Simulation summary

According to harmonic transition-state theory on optB88-vdW//rev-vdW-DF2, SiH3SiH2* → SiH3* + SiH2* on O-precovered, Si-terminated Mo3Si(110) (5.9 O/nm²) (slab cell with a surface area of 1.35 nm²) (remark: the same calculation in rev-vdW-DF2 missed its lab check on clean surfaces' barriers; the layer rearranges into a higher form than its reference, and a lower one may exist; an adsorbate has partly split) has a log10 of the forward rate constant in s⁻¹ (200 °C) of 8.9, a log10 of the forward rate constant in s⁻¹ (300 °C) of 9.6 and a log10 of the forward rate constant in s⁻¹ (400 °C) of 10.1.
At the HISS level, interstitial O near the a-HfO2/a-InGa3Zn2O8 interface (0.2 Å into the amorphous InGa3Zn2O8 from interface 1, bonded to 1 Hf + 1 O + 1 Zn at charge 0, bonded to 1 Hf + 1 In + 1 Zn at charge -2, Fermi level at the VBM of amorphous InGa3Zn2O8, against O2 molecules) (remark: one site in one model; includes a wider rearrangement of the stack; the defect moves or rebonds away from this site; not converged with the cell's size; its depth differs with its charge; not checked against measurements) shows a formation energy (charge -2) of 5.95 eV.
According to DFT (r2SCAN), an In atom (bonded to 6 O; 3.57 Å from the defect) at interstitial H (charge -1; as H on metal; nearest metals Ga at 1.6 Å, In at 2.6 Å, Ga at 2.7 Å, Zn at 2.7 Å and Ga at 2.8 Å) in amorphous indium gallium zinc oxide with an atomic ratio of In:Ga:Zn = 2:1:1 (remark: such values missed their lab check, which had only other elements; a learned potential made the glass; usually not the lowest form at this charge) has a quadrupole coupling C_Q of ¹¹⁵In of 169 MHz and a field-gradient asymmetry η of 0.23.
According to DD-r2SCAN, Cd_Zr in monoclinic zirconium(IV) oxide in P2_1/c (total magnetic moment 0 μB for q = 0 and 1 μB for q = -1) (remark: a lower electronic state was found; one charge is never the lowest (negative U); one vibration describes it poorly; the host also self-traps holes; such barriers missed their lab check, and real ones can be far lower) has a classical capture barrier from the configuration-coordinate curves (hole capture at charge -1) of 0.24 eV.
According to r2SCAN with HSE06 band edges, As_O in dizinc stannate in P4_122 (at the 8d position surrounded by 3 Zn and 1 Sn atoms at 2.04 Å on average) (remark: a lower state may be missing; a charge may not be stable; the host's gap may be too narrow; this method missed its lab check) has a transition level above valence band (+1/0) of 2.14 eV and a transition level below conduction band (+1/0) of 1.13 eV.
According to r2SCAN+rVV10, a free-standing wurtzite (P6_3mc) GaN(0001) slab with 6 cation layers (2×2 slab, positive and negative faces covered with NH2⁻ and H⁺, respectively, at 4 per 35 Å² each) (remark: not checked against measurements) has a mean bond length in cation layer 1 (counted from the polarization's positive face) of 1.942 Å, a mean bond length in cation layer 2 (counted from the polarization's positive face) of 1.950 Å, a mean bond length in cation layer 3 (counted from the polarization's positive face) of 1.950 Å, a mean bond length in cation layer 4 (counted from the polarization's positive face) of 1.950 Å, a mean bond length in cation layer 5 (counted from the polarization's positive face) of 1.952 Å and a mean bond length in cation layer 6 (counted from the polarization's positive face) of 1.939 Å.
According to HSE06 + one-dimensional multiphonon theory, Re_Al in alpha-aluminum(III) oxide in R-3c (total magnetic moment 1 μB for q = -1 and 0 μB for q = -2) (remark: such values missed their lab check badly, and real capture can be far faster) has a direct multiphonon capture cross-section at 300 K (electron capture at charge -1) of 1.1e-18 cm², a direct multiphonon capture cross-section at 150 K (electron capture at charge -1) of 3.1e-19 cm², a direct multiphonon capture cross-section at 450 K (electron capture at charge -1) of 1.7e-18 cm², a direct multiphonon capture coefficient at 300 K (electron capture at charge -1) of 2e-11 cm³/s and an activation energy of the capture cross-section near 300 K (electron capture at charge -1) of 0.04 eV.
According to hybrid DFT (HSE06), the (B_C + Mg_Si) complex in 4H-carborundum in P6_3mc (4H polytype, charge 0, spin 1/2, on the hexagonal site of Si and the quasi-cubic site of C, about C1 symmetry, nucleus: Si with 4 C at 1.86 to 1.89 Å, 1.86 Å from the atom with the most spin, the lower in isotropic coupling's size of 2 such) (remark: this charge is never the stable one) has a net spin on the atom (in its Voronoi cell) of 0.001 electrons, a net s spin on the atom (in its PAW sphere) of -0.003 electrons, a net p spin on the atom (in its PAW sphere) of -0.007 electrons and a net d spin on the atom (in its PAW sphere) of 0.009 electrons.
According to TASK, H_i near the a-Al2O3/bixbyite In2O3(001) interface (2.6 Å into the bixbyite In2O3 from interface 2, bonded to 1 O at charge +1, bonded to 1 Al + 1 In at charge -1) (remark: one site in one model; a metastable level in HSE06; not converged with the cell's size; its depth differs with its charge; the same calculation in HSE06 missed its lab check) has a transition level above valence band of bixbyite In2O3 (0/-1) of 0.60 eV.
According to DFT (r2SCAN), Ti_In in AlInP2 in P-4m2 has a distance from the Ti atom to its nearest neighbour, P (charge +1) of 2.42 Å, a displacement of the Ti atom from the lattice site (charge +1) of 0.02 Å, a distance from the Ti atom to its nearest neighbour, P (charge 0) of 2.46 Å, a displacement of the Ti atom from the lattice site (charge 0) of 0.01 Å, a distance from the Ti atom to its nearest neighbour, P (charge -1) of 2.48 Å and a displacement of the Ti atom from the lattice site (charge -1) of 0.01 Å.
According to hybrid DFT (HSE06), the (B_Si + Ge_Si) complex in β-trisilicon tetranitride in P6_3/m (lowest-energy configuration for each charge state) (remark: the supercell may bias an open shell's anisotropy; not checked against measurements) has a slope of the formation energy with tensile biaxial strain in the (001) plane (charge 0) of 10 meV/%, a slope of the formation energy with tensile strain under uniaxial stress along [100] (charge 0, minimum over orientations) of -9 meV/% and a slope of the formation energy with tensile strain under uniaxial stress along [100] (charge 0, maximum over orientations) of 14 meV/%.
At the r2SCAN+rVV10 level, the clean Ir(100) surface after uptake of 6.8 S atoms/nm² (1.18 nm² slab cell) shows a number of broken back bonds in the cell of 0.
According to DD-r2SCAN, Al on Hf's site next to a vacancy of O in monoclinic HfO2 in P21/c (on the O site with 4 Hf neighbours at a mean 2.20 Å, net spin 0 μB at charge -1 and 1 μB at charge -2) (remark: the pair isn't bound at some charges; the host also self-traps holes; such values missed their lab check) has a vertical emission energy if radiative (hole capture at charge -2) of 5.18 eV.
At the HSE06 ΔSCF on r2SCAN+rVV10 geometries level, a surface O atom (bonded to H and Ge, and to Al of the adsorbate; level with the adsorbate-free surface's top heavy atom) beside the adsorbed product of the step O-H* + AlCl3 → O-AlCl2* + HCl on Ge(100)-(2×1):H,OH with one of each on every dimer and all OH along the same edge of the row (at a coverage of 0.78/nm²) (remark: its lab check passed, but had no case like this; the product may have lower forms) shows a core-level O 1s binding energy (from the vacuum level of the adsorbate-free surface, calibrated to one measured line) of 537.62 eV.
According to CCSD(T)//ωB97X-D3(BJ), the gas-phase dissociative electron attachment e⁻ + AlCl(NMe2)2 → Al(NMe2)2⁻ + Cl (remark: not checked against measurements) has a thermochemical threshold energy at 0 K of 4.02 eV.
At the r2SCAN molecular dynamics level, the recoil ejection of H2O from the surface of α-cristobalite SiO2(101) with 4.9 single silanols per nm² after addition of 0.6 HCl per nm² (centre-of-mass kick of 0.7042 eV on H2O away from the surface along its normal, not covalently bonded, O lying 0.34 Å below the highest atom, 1.63 nm² cell, 0 K, single run) (remark: may be off, as the trajectory didn't conserve energy well) shows a force pulling the H2O back (at 19.3 fs) of 0.32 eV/Å, a force pulling the H2O back (at 40.3 fs) of 0.34 eV/Å, a force pulling the H2O back (at 65.8 fs) of 0.24 eV/Å and a force pulling the H2O back (at 95.8 fs) of 0.13 eV/Å.